{"compound": "Hf2HgI2Br2", "space_group": "C2/m, #12", "method": "DFT-PBEsol", "remark": "doubtful", "mean clamped-ion dielectric constant": 10.13, "isotropically averaged refractive index n(λ → ∞)": 3.183}
{"compound": "CsK2I3", "space_group": "P-3m1, #164", "method": "DFT-PBEsol", "mean clamped-ion dielectric constant": 2.946, "isotropically averaged refractive index n(λ → ∞)": 1.716, "double refraction (n_e − n_o)": 0.009}
{"compound": "Li2SnGeBr6", "space_group": "R3, #146", "method": "DFT (r2SCAN)", "remark": "doubtful: this method may have relaxed the cell to another structure than the given one", "mean clamped-ion dielectric constant": 3.835}
{"compound": "Cd4HgS5", "space_group": "I-4, #82", "method": "DFT-PBEsol", "remark": "doubtful", "mean clamped-ion dielectric constant": 7.296, "Tr(κ_L)/3 at 300 K [W/(m K)]": 3.240, "κ_lat ⊥ c at 300 K [W/(m K)]": 3.389, "phonon thermal conductivity along the c-axis at 300 K [W/(m K)]": 2.942, "mean κ_lat of the monoisotopic crystal at T = 300 K [W/(m K)]": 3.285, "isotropically averaged refractive index n(λ → ∞)": 2.701}
{"compound": "LiCaScF6", "space_group": "P-6, #174", "method": "DFT (LDA)", "mean clamped-ion dielectric constant": 2.640, "isotropically averaged refractive index n(λ → ∞)": 1.625, "double refraction (n_e − n_o)": 0.045}
{"compound": "Ca2SiTe4", "space_group": "I-42m, #121", "method": "DFT-PBEsol", "mean clamped-ion dielectric constant": 5.662, "isotropically averaged refractive index n(λ → ∞)": 2.379}
{"compound": "Cd2Zn2SeTe3", "space_group": "Cm, #8", "method": "r²SCAN+D4", "remark": "doubtful", "mean clamped-ion dielectric constant": 7.538, "isotropically averaged refractive index n(λ → ∞)": 2.745}
{"compound": "AgGaSO5", "space_group": "C2/c, #15", "system": "in the AgInSO5 lattice", "method": "r²SCAN+D3(BJ)-ATM", "mean clamped-ion dielectric constant": 3.338, "isotropically averaged refractive index n(λ → ∞)": 1.827}
{"compound": "H2As2ZrO6", "space_group": "P-3, #147", "method": "DFT (LDA)", "mean clamped-ion dielectric constant": 3.807, "isotropically averaged refractive index n(λ → ∞)": 1.951, "double refraction (n_e − n_o)": -0.105}
{"compound": "Y3GaInN5", "space_group": "Imm2, #44", "method": "DFT-PBEsol", "remark": "doubtful", "mean clamped-ion dielectric constant": 10.95, "isotropically averaged refractive index n(λ → ∞)": 3.309}
{"compound": "CsVCl6", "space_group": "F-43m, #216", "method": "DFT-PBEsol", "remark": "doubtful", "mean clamped-ion dielectric constant": 3.728, "isotropically averaged refractive index n(λ → ∞)": 1.931}
{"compound": "two-layer pseudowollastonite (CaSiO3)", "system": "(001) biaxial strain, ε_∥ = +2%, ε_⊥ = 0", "measured": "unstrained CaSiO3 (pseudowollastonite, C2/c): refractive index = 1.611 (at 589 nm)", "method": "r²SCAN+D4", "mean clamped-ion dielectric constant": 2.681, "isotropically averaged refractive index n(λ → ∞)": 1.637}